Within HISS, ZrNb2N3 (P4/nmm) is found to have a calculated bandgap energy of 0.00 eV.
Within LDA, Zr₃Cu₂AuAl₃ (No. 189) is found to have an electronic DOS in a window of about ±0.2 eV centered on the Fermi energy of 0.386 states/eV per atom.
Within MACE-MPA-0 (machine-learned potential), A15 triniobium tin (No. 223) (uniaxially strained by +1.6% along [001]) is found to have an energy difference ΔE with respect to the unstrained lattice of 2.633 meV/atom and a stress along the uniaxial loading direction (positive for tension) of 2.768 GPa.
Sn₂Si₃C₄Ge (No. 156) (uniaxially strained by -0.5% along [11-20]) was studied in PET-MAD-S 1.6 (machine-learned potential), where its volume equals 14.4 Å3/atom.
Within PBEsol, cubic BaZrO3 (Pm-3m) is found to have a ⟨ε∞⟩ of 4.933, an isotropically averaged refractive index n(λ → ∞) of 2.221 and an optical birefringence (extraordinary minus ordinary) of 0.000. As measured, it has an electronic permittivity of 4.
Within GFN1-xTB (tight binding), Al3P2As (Imm2) (+0.8% biaxial strain in the (001) plane) is found to have a volume of 21.6 Å3/atom.
SnGe₄C (No. 119) (+0.75% biaxial strain parallel to (001)) was studied in PET-OMAD-S (machine-learned potential), where its volume equals 20.5 Å3/atom.
Within SevenNet-l3i5 (machine-learned potential), ZnFeP₂O₇ (No. 1) is found to have a Hill shear modulus of 36.03 GPa, a Young's modulus E in the Hill approximation of 92.15 GPa, a frequency of the highest optical mode at Γ in the computed cell of 1090 cm-1, a Hill-averaged Poisson ratio of 0.279, a longitudinal acoustic velocity (polycrystalline average) of 5.574 km s⁻¹ and a speed of sound (shear waves, polycrystal) of 3.087 km s⁻¹.
VPt₂Ga (No. 225) (at the lattice parameters of VNi₂Ga) was studied in PBEsol, where its mean distance to the closest neighbouring atom equals 2.479 angstrom and its average nearest-neighbor distance at the 8-coordinate Pt site equals 2.479 angstrom.
Within r2SCAN, MgIrNi2C (P4/mmm) is found to have a calculated bandgap energy of 0.00 eV.
Within PBEsol, WAlS₄ (No. 65) (under +3.6% shear between [100] and [001]) is found to have a frequency of the lowest Γ-point optical mode (negative values denote imaginary frequencies) of -137.3 cm-1.
BiInS₂ (No. 160) was studied in PBEsol, where its frequency of the lowest Γ-point optical mode (negative values denote imaginary frequencies) equals 47.79 cm-1, its κl,avg (300 K) equals 0.868 W/m·K, its lattice thermal conductivity perpendicular to the c axis at room temperature equals 1.038 W/m·K, its lattice thermal conductivity parallel to c (300 K) equals 0.527 W/m·K and its Tr(κL)/3 at room temperature with zero isotopic mass variance equals 0.868 W/m·K.
Y₂ScInN₄ (No. 123) (under biaxial strain of -1.5% in the (001) plane, other dimensions fixed) was studied in PET-MAD-S 1.6 (machine-learned potential), where its energy difference ΔE with respect to the unstrained lattice equals 8.291 meV/atom and its mean in-plane stress σ∥ (positive = tensile) equals -6.866 GPa.
Rb3AsSe4 (I-43m) was studied in r2SCAN, where its CBM effective mass equals 0.76 m_e.
Within PBEsol, PbMg₅Se₆ (No. 12) (remark: without LO-TO splitting) is found to have a highest optical phonon frequency at Γ of 288 cm-1.
Within PET-MAD-S 1.6 (machine-learned potential), Sr2PdPtSn6 (Amm2) is found to have a volume of 26.4 Å3/atom.
Within MN12-SX, Al₆PAs₄Sb (No. 25) is found to have a calculated bandgap energy of 1.70 eV.
Within PBEsol, Mg₃TaN₃ (No. 63) (remark: without LO-TO splitting) is found to have a highest optical phonon frequency at Γ of 847 cm-1.
BaSrAl₂Ga₂O₈ (No. 147) was studied in PBEsol, where its Hill shear modulus equals 44.27 GPa, its Young's modulus E in the Hill approximation equals 115.8 GPa, its frequency of the highest optical mode at Γ in the computed cell equals 893.1 cm-1, its Hill-averaged Poisson ratio equals 0.308, its longitudinal acoustic velocity (polycrystalline average) equals 5.868 km s⁻¹ and its speed of sound (shear waves, polycrystal) equals 3.088 km s⁻¹.
SrHfP₂O₈ (No. 164) was studied in PET-OMat-S (machine-learned potential), where its Hill shear modulus equals 40.19 GPa, its Young's modulus E in the Hill approximation equals 101.3 GPa, its elastic stiffness c11 equals 165.6 GPa, its elastic stiffness c12 equals 86.76 GPa, its elastic stiffness c13 equals 27.93 GPa and its elastic stiffness c33 equals 83.83 GPa.
Within PBEsol, GeSnSSe (No. 8) (remark: doubtful) is found to have a static dielectric constant κ of 53.8.
IrRh (No. 123) was studied in PET-OMat-S (machine-learned potential), where its ΔEf equals -0.02 eV per atom.
MgCd₂ZnSe₄ (No. 111) was studied in LDA, where its frequency of the lowest Γ-point optical mode (negative values denote imaginary frequencies) equals 36.26 cm-1.
Within PBEsol, Ag4HF3 (Pm-3m) is found to have a frequency of the lowest Γ-point optical mode (negative values denote imaginary frequencies) of -265.7 cm-1 and an optical birefringence (extraordinary minus ordinary) of 0.000.